DFT results

[DFT-r2SCAN] amorphous indium gallium zinc oxide with an atomic ratio of In:Ga:Zn = 5:1:6, O atom (bonded to 2 In and 2 Zn; to 1 In and 3 Zn without the defect; 2.56 Å from the defect) at an O vacancy holding two H (charge 0; as two H on metals; the missing O was bonded to 1 In and 2 Zn; nearest metals Zn at 1.9 Å, In at 2.1 Å, Zn at 2.1 Å, Zn at 2.8 Å and Zn at 3.0 Å) (remark: such values missed their lab check; a learned potential made the glass; includes a lasting rearrangement of the glass; the sign means little, as η is near 1): ¹⁷O quadrupole coupling C_Q (eQV_zz/h) = -1.48 MHz, asymmetry parameter η of the electric field gradient tensor = 0.96
[HSE06 on r2SCAN geometries] indium gallium oxide (amorphous, 1 In per 2 Ga), Ga atom (bonded to 4 O at 1.82 to 1.88 Å), quenched structure 7, no defects (remark: such values missed their lab check; a learned potential made the glass): ⁷¹Ga quadrupole coupling constant (C_Q) = -20.3 MHz
[r2SCAN on HSE06 geometries] monoclinic HfO2, oxygen–titanium complex (O(i)–Ti(Hf)), charge -1, spin 1/2, about C1 symmetry, nucleus: O with 2 O at 2.03 to 2.30 Å and 3 Hf at 2.12 to 2.32 Å, part of the defect and with the most spin (remark: this charge is never the stable one; in a test radical the isotropic part was over 25% off the all-electron value): ¹⁷O A_iso = -88.3 MHz, anisotropic ¹⁷O hyperfine coupling constant b (A∥ = a + 2b) = -92.2 MHz
[HISS] F_O defect in a-Ga-Zn-O (Ga/Zn = 5/1), O position with first-shell Ga at 1.84, 1.86 Å and Zn at 2.03 Å in the undefected host, EF at the CB minimum, (1/2)F2 and (1/2)O2 as energy references (remark: a learned potential made the glass; not checked against measurements; one site in one model; it settled at another place or with other bonds): energy of formation for charge state +1 = 0.57 eV